Sr2Au (space group I4/mcm), neutral N interstitial, 24-atom cell, Au-rich / PBEsol / formation energy: -1.24 eV